[DFT-r2SCAN] tetragonal ZrO2, Mo_{Zr} (remark: the spin is unsure): no. of unpaired electrons for defect charge +2 = 0.0, no. of unpaired electrons for defect charge +1 = 1, no. of unpaired electrons for defect charge 0 = 2, no. of unpaired electrons for defect charge -1 = 1, m_loc(Mo), q = +1, PAW-sphere projection = 0.82 μ_B, m_loc(Mo), q = 0, PAW-sphere projection = 1.70 μ_B